First-principles data

According to GGA-PBEsol, W diffusing along the Σ7 (321) grain boundary with symmetric tilt about [-111] in face-centred cubic Rh (remark: the same calculation in r2SCAN missed its lab check) has an E$_{m}$ of the W–vacancy complex on Rh sites, ∥ [-111] of 1.12 eV and an E$_{m}$ of the W–vacancy complex on Rh sites, ∥ [1-45] of 1.12 eV.